{"compound": "gas-phase dissociation SiCl(NMe2)3 → SiCl(NMe2)2 + NMe2", "method": "ωB97M-V//ωB97X-D3(BJ)", "remark": "not checked against measurements", "bond dissociation energy (BDE) at 0 K [eV]": 4.29}
{"compound": "gas-phase dissociation dmp → (CH3)2NCH2CH2 + CH2", "system": "parent molecule: 3-dimethylaminopropyl radical", "method": "CCSD(T)//ωB97X-D3(BJ)", "remark": "not checked against measurements", "bond dissociation energy (BDE) at 0 K [eV]": 4.17}
{"compound": "gas-phase dissociation SiBr(OMe)2 → Si(OMe)2 + Br", "method": "CCSD(T)//ωB97X-D3(BJ)", "remark": "not checked against measurements", "bond dissociation energy (BDE) at 0 K [eV]": 1.97}
{"compound": "vapor-phase elimination of atomic O from SnOF to give SnF", "method": "B2GP-PLYP-D3(BJ)//ωB97X-D3(BJ)", "remark": "not checked against measurements", "bond dissociation energy (BDE) at 0 K [eV]": 3.36}
{"compound": "gas-phase dissociation NbO(OMe) → Nb(OMe) + O", "method": "B2GP-PLYP-D3(BJ)//ωB97X-D3(BJ)", "remark": "not checked against measurements", "bond dissociation energy (BDE) at 0 K [eV]": 7.74}
{"compound": "gas-phase PbO homolysis to Pb and O", "method": "ωB97M-V//ωB97X-D3(BJ)", "remark": "not checked against measurements; an atom's spin-orbit lowering may be too small", "bond dissociation energy (BDE) at 0 K [eV]": 3.87}
{"compound": "the gas-phase dissociation AlH3(PMe3) → AlH3 + PMe3", "method": "ωB97M-V//ωB97X-D3(BJ)", "remark": "not checked against measurements", "bond dissociation energy (BDE) at 0 K [eV]": 1.07}
{"compound": "the gas-phase dissociation Ti(OMe) → Ti + OCH3", "method": "ωB97M-V//ωB97X-D3(BJ)", "remark": "not checked against measurements; a ground state's spin is unsure", "bond dissociation energy (BDE) at 0 K [eV]": 3.80}
{"compound": "the gas-phase dissociation PtO → Pt + O", "method": "B2GP-PLYP-D3(BJ)//ωB97X-D3(BJ)", "remark": "not checked against measurements; includes a large, rough spin-orbit shift; a ground state's spin is unsure", "bond dissociation energy (BDE) at 0 K [eV]": 4.08}
{"compound": "AuCl(PH3) → AuCl + PH3 (gas phase)", "method": "r2SCAN-D4//ωB97X-D3(BJ)", "remark": "not checked against measurements", "bond dissociation energy (BDE) at 0 K [eV]": 2.60}
{"compound": "RhBr(CO)3 → RhBr(CO)2 + CO (gas phase)", "method": "CCSD(T)//ωB97X-D3(BJ)", "remark": "not checked against measurements", "bond dissociation energy (BDE) at 0 K [eV]": 1.37}
{"compound": "the gas-phase dissociation WBr5 → WBr4 + Br", "method": "ωB97M-V//ωB97X-D3(BJ)", "remark": "not checked against measurements", "bond dissociation energy (BDE) at 0 K [eV]": 1.81}
{"compound": "gas-phase dissociation GeH2(OMe)2 → GeH(OMe)2 + H", "method": "ωB97M-V//ωB97X-D3(BJ)", "remark": "not checked against measurements", "bond dissociation energy (BDE) at 0 K [eV]": 3.48}
{"compound": "vapor-phase elimination of atomic Cl from TiFCl to give TiF", "method": "PBE0-D3(BJ)//ωB97X-D3(BJ)", "remark": "not checked against measurements", "bond dissociation energy (BDE) at 0 K [eV]": 4.89}
{"compound": "gas-phase dissociation TeMeCl → TeCl + CH3", "method": "ωB97M-V//ωB97X-D3(BJ)", "remark": "not checked against measurements", "bond dissociation energy (BDE) at 0 K [eV]": 2.21}
{"compound": "the gas-phase dissociation SbOF → SbO + F", "method": "r2SCAN-D4//ωB97X-D3(BJ)", "remark": "not checked against measurements", "bond dissociation energy (BDE) at 0 K [eV]": 4.70}
{"compound": "the gas-phase dissociation InMe(dmae) → InMe + dmae", "system": "dmae: 2-dimethylaminoethoxo", "method": "B2GP-PLYP-D3(BJ)//ωB97X-D3(BJ)", "remark": "not checked against measurements", "bond dissociation energy (BDE) at 0 K [eV]": 2.50}
{"compound": "gas-phase dissociation SiMe2(NMe2) → SiMe(NMe2) + CH3", "method": "r2SCAN-D4//ωB97X-D3(BJ)", "remark": "not checked against measurements", "bond dissociation energy (BDE) at 0 K [eV]": 2.11}
{"compound": "gas-phase dissociation GeH(NMe2) → Ge(NMe2) + H", "method": "CCSD(T)//ωB97X-D3(BJ)", "remark": "not checked against measurements", "bond dissociation energy (BDE) at 0 K [eV]": 2.97}
{"compound": "gas-phase dissociation MoCp2Me → MoCpMe + Cp", "method": "PBE0-D3(BJ)//ωB97X-D3(BJ)", "remark": "not checked against measurements", "bond dissociation energy (BDE) at 0 K [eV]": 4.06}
{"compound": "gas-phase dissociation GaMe2(NHtBu) → GaMe2 + NHtBu", "method": "ωB97M-V//ωB97X-D3(BJ)", "remark": "not checked against measurements", "bond dissociation energy (BDE) at 0 K [eV]": 3.69}
{"compound": "the gas-phase dissociation ScCp → Sc + Cp", "method": "B2GP-PLYP-D3(BJ)//ωB97X-D3(BJ)", "remark": "not checked against measurements", "bond dissociation energy (BDE) at 0 K [eV]": 3.54}
{"compound": "the gas-phase dissociation RuH(CO)2 → RuH(CO) + CO", "method": "PBE0-D3(BJ)//ωB97X-D3(BJ)", "remark": "not checked against measurements", "bond dissociation energy (BDE) at 0 K [eV]": 1.79}
{"compound": "gas-phase dissociation Ni(vtms)(CO)2 → Ni(CO)2 + SiMe3(vinyl)", "system": "vtms: vinyltrimethylsilane", "method": "B2GP-PLYP-D3(BJ)//ωB97X-D3(BJ)", "remark": "not checked against measurements", "bond dissociation energy (BDE) at 0 K [eV]": 1.75}
{"compound": "gas-phase dissociation SiCl2(SMe2) → SiCl2 + Me2S", "method": "ωB97M-V//ωB97X-D3(BJ)", "remark": "not checked against measurements", "bond dissociation energy (BDE) at 0 K [eV]": 0.71}
{"compound": "the gas-phase dissociation SeHF → SeF + H", "method": "CCSD(T)//ωB97X-D3(BJ)", "remark": "not checked against measurements", "bond dissociation energy (BDE) at 0 K [eV]": 3.07}
{"compound": "vapor-phase elimination of atomic H from H2CS to give HCS", "method": "ωB97M-V//ωB97X-D3(BJ)", "remark": "not checked against measurements", "bond dissociation energy (BDE) at 0 K [eV]": 3.92}
{"compound": "the gas-phase dissociation SnMe2I2 → SnMe2I + I", "method": "ωB97M-V//ωB97X-D3(BJ)", "remark": "not checked against measurements", "bond dissociation energy (BDE) at 0 K [eV]": 2.74}
{"compound": "vapor-phase elimination of atomic F from RhF2Cl to give RhFCl", "method": "PBE0-D3(BJ)//ωB97X-D3(BJ)", "remark": "not checked against measurements", "bond dissociation energy (BDE) at 0 K [eV]": 2.87}
{"compound": "dissociation of gaseous Ag(NH3) into Ag and NH3", "method": "ωB97M-V//ωB97X-D3(BJ)", "remark": "not checked against measurements", "bond dissociation energy (BDE) at 0 K [eV]": 0.24}
{"compound": "the gas-phase dissociation TaO(OH)2 → Ta(OH)2 + O", "method": "B2GP-PLYP-D3(BJ)//ωB97X-D3(BJ)", "remark": "not checked against measurements; a ground state's spin is unsure; spin-contaminated", "bond dissociation energy (BDE) at 0 K [eV]": 7.98}
{"compound": "dissociation of gaseous Mo(C6H6) into Mo and C6H6", "method": "ωB97M-V//ωB97X-D3(BJ)", "remark": "not checked against measurements", "bond dissociation energy (BDE) at 0 K [eV]": 1.18}